Calculated properties

| formula | space group | case | method | remark | result |
|---|---|---|---|---|---|
| Zr5Zn | P4/mmm | - | PET-MAD-S 1.6 (machine-learned potential) | - | G_VRH 24.41 GPa; Hill-averaged Young's modulus 66.49 GPa; elastic stiffness constant C11 119.5 GPa; elastic stiffness constant C12 47.37 GPa; elastic stiffness constant C13 75.88 GPa; elastic stiffness constant C33 86.27 GPa |
| W₂TaGe₆ | C222 | - | PET-OMat-S (machine-learned potential) | - | lowest zone-center optical phonon frequency (negative if imaginary) 101.5 1/cm |
| MgCoRuTa | F4̄3m | - | PBEsol | - | volume per atom 14.1 Å3/atom |
| Lu₂Ba₃O₇ | I4/mmm | - | r2SCAN | - | a-axis length 4.280 Å; unit-cell parameter c 21.86 Å; theoretical density 7.245 g/cc; average nearest-neighbor distance ⟨d_NN⟩ 2.292 Å; d_min(Ba–first shell) 2.585 Å; maximum distance from Ba to its first-shell neighbors 3.039 Å |
| Co₂NiFeGe₈ | Immm | - | LDA | - | DOS near E_F (about ±0.4 eV) 0.454 states/eV per atom |
| In₂Ga₂As₂PSb | P2 | - | SevenNet-l3i5 (machine-learned potential) | without LO-TO splitting | highest optical phonon frequency at Γ 306 1/cm |
| Al₂In₂NAs₃ | P3m1 | cell parameters taken from In₂Al₂NP₃ | PET-MAD-S 1.6 (machine-learned potential) | - | lowest zone-center optical phonon frequency (negative if imaginary) 40.58 1/cm |
| Sn₂CdBeSbAs₃ | Cm | - | MACE-MPA-0 (machine-learned potential) | - | G_VRH 20.06 GPa; Hill-averaged Young's modulus 53.45 GPa; highest Gamma-point phonon wavenumber of the calculated cell 477.5 1/cm; BeCdSn₂As₄–BeCdSn₂Sb₄ mixing energy (I4̄2m endmembers as reference) 8.722 meV/atom; VRH Poisson's ratio 0.332; longitudinal sound velocity v_l (polycrystalline) 3.844 km s⁻¹ |